r²SCAN run on Ga2Pt2ThLi (P-3m1) finished: DOS at the Fermi level = 0.50 per eV per atom
r²SCAN run on RhNiGe (Pnma) finished: DOS at the Fermi level = 0.67 per eV per atom
r²SCAN run on Zn3Au12Mn (P-6m2) finished: DOS at the Fermi level = 0.28 per eV per atom
r²SCAN run on AlHf2 (P63/mmc) finished: DOS at the Fermi level = 0.77 per eV per atom
r²SCAN run on ZnCu2Pd3 (P4/mmm) finished: DOS at the Fermi level = 0.21 per eV per atom
r²SCAN run on TiHf5 (Imm2) finished: DOS at the Fermi level = 0.70 per eV per atom
r²SCAN run on Al20Cr2Ce (Fd-3m) finished: DOS at the Fermi level = 0.46 per eV per atom
r²SCAN run on GaCu2NiLa (Imm2) finished: DOS at the Fermi level = 0.51 per eV per atom